Computed values

formula	symmetry	functional	result
CsF6RuZn	Imma	r2SCAN shifted to the HSE06 gap	calculated absorption threshold measured from the band-gap energy 0.31 eV; threshold energy for direct absorption of 10 per micrometer 4.23 eV; absorption coefficient at 589 nm from direct transitions 0.00 per μm; limiting efficiency of a 0.5-micrometre-thick solar cell based on the direct absorption spectrum 1.5 %
Mg2Co2Ga	P4/mbm	DFT-r2SCAN	E_f -0.07 eV atom⁻¹
CsCl-type CdHo	-	DFT-r2SCAN	partial DOS of Ho 5d states at EF per eV and Ho atom 1.29; partial DOS of Cd 4d states at EF per eV and Cd atom 0.024
Co2HfZr2	P4/mbm	DFT-r2SCAN	E_f -0.13 eV atom⁻¹
Nb8W	I4/mmm	DFT-r2SCAN	C11 268 GPa; C12 142 GPa; C13 144 GPa; C33 269 GPa; C44 12.5 GPa; C66 15.6 GPa
Y5PS4	I4/m	DFT-r2SCAN	atomic volume 21.5 Å³ per atom
TlMgPuO6	P42nm	DFT-r2SCAN	Pu–O nearest-neighbor distance 2.00 angstrom; Mg–O nearest-neighbor distance 2.08 angstrom; Tl–O nearest-neighbor distance 2.20 angstrom
TlCoF5	C2/c	DFT-HSE06	calculated energy band gap 2.02 eV
Cl3N3Ti	P-1	r2SCAN+rVV10	valence-band separation Ev1 − Ev2 0.04 eV
YAuSn	P63mc	DFT-r2SCAN	Fermi-level density of states 0.12 per eV per atom
Co(PO4)(OH)	P-1	DFT-HSE06	magnitude of the largest Co magnetic moment within atomic spheres 0.96 Bohr magnetons
NaO6PdTe	P-31c	DFT-r2SCAN	calculated band gap in the semiconducting spin channel 2.41 eV
InPt2Sr	Pmma	DFT-r2SCAN	real permittivity ε′ at 633 nm -7.3; imaginary part of the relative permittivity at 633 nm 15
As2CsO8Pu	P-3	r2SCAN+U	number of 5p electrons per cesium atom in filled states 6.0; centroid of the occupied Cs 5p PDOS (E_VBM = 0) -5.40 eV; number of 6d electrons per plutonium atom in filled states 1.5; centroid of the occupied Pu 6d PDOS (E_VBM = 0) -3.55 eV; number of 5f electrons per plutonium atom in filled states 4.6; centroid of the occupied Pu 5f PDOS (E_VBM = 0) -1.88 eV
Ge4Pt3Rh	Pm	DFT-r2SCAN	shear modulus of elasticity 70.6 GPa; E 186 GPa; Poisson's ratio (μ) 0.32; crystallographic density Dx 12.7 g/cm3; hydrostatic bulk modulus 168 GPa; A^U 0.30
Al24O40Zn3	Cm	DFT-r2SCAN	C44 78.3 GPa; C55 75.6 GPa; C66 128 GPa; C15 29.9 GPa; C25 -30.7 GPa; C35 -4.2 GPa
KUS2	R-3m	r2SCAN+rVV10	N(EF) including spin-orbit coupling 0.13 per eV per atom
B2GeIr5Mn2	P4/mbm	DFT-r2SCAN	mean Mn Bader volume 10.1 Å3; mean Ir Bader volume 16.9 Å3; mean Ge Bader volume 11.0 Å3; mean B Bader volume 6.1 Å3
In3Ir2	Immm	DFT-r2SCAN	C11 246 GPa; C12 125 GPa; C13 113 GPa; C22 302 GPa; C23 88.9 GPa; C33 149 GPa
C4H12N2O10Se2V2	P21/c	r2SCAN+rVV10	m*_DOS,h 7.2 mₑ; Nv at 300 K 4.8e+20 cm⁻³; valence-band separation Ev1 − Ev2 0.00 eV
NiPd5As4	C2/m	DFT-r2SCAN	intraband plasma frequency 4.36 eV; square root of the mean-square Fermi velocity 5.57 ×10⁵ m/s; interconnect figure of merit ρλ 15.2 ×10⁻¹⁶ Ω m²; minimum plasma frequency 3.81 eV; highest plasma frequency ωp in any direction 4.78 eV; ρ0λ along the best axis 12.9 ×10⁻¹⁶ Ω m²
F5MoSn	C2/c	r2SCAN+U	Sn-site Vzz -15.7 ×10²¹ V/m²; ηQ(Sn) 0.61; Mo-site Vzz -4.42 ×10²¹ V/m²; ηQ(Mo) 0.21; magnitude of the Mo quadrupole coupling constant 2.35 MHz; highest nuclear quadrupole resonance frequency of molybdenum 0.699 MHz
BaGa2Te4	I422	r2SCAN+rVV10	E_f -0.93 eV atom⁻¹
Ca3N6Np2U	C2/m	DFT-r2SCAN	number of 5f electrons per neptunium atom in filled states 3.9; barycentre of the filled part of the Np 5f band referenced to the Fermi energy -1.11 eV; number of 2p electrons per nitrogen atom in filled states 4.1; barycentre of the filled part of the N 2p band referenced to the Fermi energy -3.19 eV
CuGa3Ge2In3	P-62m	DFT-r2SCAN	Fermi-level density of states 0.37 per eV per atom
O24P6SbV5	P1	r2SCAN+U	electron effective mass at 11° from [110] 16 mₑ; conduction-band effective mass 21° off the bc-plane normal 37 mₑ
Mg5Pt2	Ibam	DFT-r2SCAN	L* 87; CIELAB red-green coordinate a* 2; CIELAB b* 7; metric chroma C*ab 7
C9H14Br5Cu2N	P-1	r2SCAN+rVV10	N-site Vzz 0.65 ×10²¹ V/m²; ηQ(N) 0.96; magnitude of the N quadrupole coupling constant 0.322 MHz; highest nuclear quadrupole resonance frequency of nitrogen 0.318 MHz
Ag8Al2Mg	C2/m	DFT-r2SCAN	imaginary part of the interband dielectric function at 3 eV 7.7; imaginary part of the interband dielectric function at 5 eV 3.4
Cs2H6HgPt	P-3m1	DFT-r2SCAN	DOS effective mass md* of the conduction band 2.0 mₑ; effective density of states in the conduction band at 300 K 7.2e+19 cm⁻³; energy offset of the second conduction band from the first 0.66 eV; mh* 1.1 mₑ; m*_DOS,h 3.0 mₑ; Nv at 300 K 1.3e+20 cm⁻³
HgK4Np3O12	Im-3m	r2SCAN+U	Np spin moment magnitude (with SOC) 0.92 Bohr magnetons
AuIn3Pt4Sr2	P-4m2	DFT-r2SCAN	E_f -0.72 eV atom⁻¹